Compound, Space group, Theory, Remark, Formation energy [eV/atom], experiment
AlIn, R-3m, GGA-PBEsol, -, 0.17, -
tin oxide SnO, No. 186, r²SCAN, doubtful: it includes the strain energy of another functional's geometry, -0.79, "SnO (P4/nmm): formation enthalpy -280.7 kJ/mol, or -1.455 eV/atom (298 K)"
potassium scandium mercury fluoride KScHg2F8, No. 8, GGA-PBE, -, -2.45, -
NdNiPdAl3 intermetallic, No. 194, PET-OMat-S (machine-learned potential), -, -0.71, -
GaTaC2, P63mc, PET-OMat-S (machine-learned potential), -, 0.28, -
sodium yttrium oxide NaYO2, No. 166, MACE-MPA-0 (machine-learned potential), -, -2.92, -
Sn2SbI, No. 187, GGA-PBEsol, -, -0.22, -
ordered Ge0.1Si0.9, No. 119, TPSS, doubtful: it includes the strain energy of another functional's geometry, 0.01, -